First-principles data

Dy-doped wurtzite AlN with Dy on 25% of cation sites (relaxed lattice parameters and positions (zero stress), one Al36Dy12N48 SQS, no configurational averaging) was studied in DFT-PBEsol (remark: not checked against measurements), where its lattice constant a equals 3.286 Å and its lattice constant c equals 5.128 Å.
Within ωB97M-V//r2SCAN+rVV10, the reaction CH3* → CH2* + H* (decomposition of an adsorbed fragment; the group's H moves to a surface N atom that is three or more bonds from its site, and its C atom bonds to a surface Ga atom that is two bonds from its site) at two bonded surface atoms (Ga-CH3 and N-H) on otherwise clean GaN(10-10) (1.32 nm² cell) (remark: not checked against measurements) is found to have a reaction energy of 0.17 eV.
Within rev-vdW-DF2//r2SCAN+rVV10, the reaction Ti(NMe2)4 → C8H23N4Ti* + H* (by C-H scission; Ti(NMe2)4 = tetrakis(dimethylamido)titanium) at a full inhibitor layer of butanethiol (bound by BuSH → C4H9S* + ½ H2; 5.7 per nm²), less one molecule per cell, on clean (0001) facet of Ru (1.57 nm² supercell) (remark: not checked against measurements; an unconfirmed saddle) is found to have a transition-state energy (relative to the separated reactants) of 1.88 eV, an activation barrier (from the adsorbed state) of 2.44 eV and a shift of the transition-state energy by the inhibitor (inhibited less uninhibited surface, each at its best site) of 4.53 eV.
Within DFT-r2SCAN, the CsCl-type NiAl(110) / 6.9 Si atoms per nm² / CsCl-type NiAl(110) junction (listed from the bottom up, close-packed rows parallel) (remark: an idealized interface; a lower structure may exist) is found to have a mean Bader charge of the interlayer's Si atoms of -0.05 e, a shortest Si-Al distance of 2.68 Å and a shortest Si-Ni distance of 2.32 Å.
Within ωB97M-V/SMD//B3LYP-D4, the aqueous cleavage of the Si-O bond of Si(OH)3-OSi(OH)3 (a cluster model of SiO2) by OH⁻ (1 further explicit water, etchant at 1 mol/L, associative path) (remark: this method missed its lab check; with so few waters the separated reactants lie too high, so the etchant seems too reactive) is found to have an electronic energy of the reactant complex relative to the separated reactants of -117.7 kJ/mol, an electronic energy of the first transition state relative to the separated reactants (Si-O forms) of -70.7 kJ/mol, an electronic energy of the intermediate relative to the separated reactants (adduct) of -104.9 kJ/mol, an electronic energy of the second transition state relative to the separated reactants (Si-O breaks) of -74.4 kJ/mol and an electronic energy of the product complex relative to the separated reactants of -103.0 kJ/mol.
polar orthorhombic ZrO2 containing Sn on 3.12% of cation sites and uncompensated V_O on 1.56% of O sites (fully relaxed, one Zr31SnO63 special quasirandom structure (SQS), single-domain, x_1 along the long axis and x_3 along P, with P referenced to fluorite) was studied in DFT-PBEsol (remark: not checked against measurements), where its elastic constant C11 equals 347 GPa, its elastic constant C22 equals 350 GPa, its elastic constant C33 equals 347 GPa, its elastic constant C23 equals 117 GPa, its elastic constant C13 equals 103 GPa and its elastic constant C12 equals 133 GPa.
the gas-phase dissociative ionization e⁻ + RhClBr2 → RhBr2⁺ + Cl + 2 e⁻ was studied in B2GP-PLYP-D3(BJ)//ωB97X-D3(BJ) (remark: not checked against measurements; a ground state's spin is unsure; spin-contaminated), where its thermochemical threshold energy at 0 K equals 12.00 eV.
Within optB88-vdW//rev-vdW-DF2, CCCCC on the Si-terminated (10-12) surface of NbSi2 (remark: the same calculation in rev-vdW-DF2 missed its lab check) is found to have a formation energy (against CH4(g) and H2(g)) of 7.73 eV.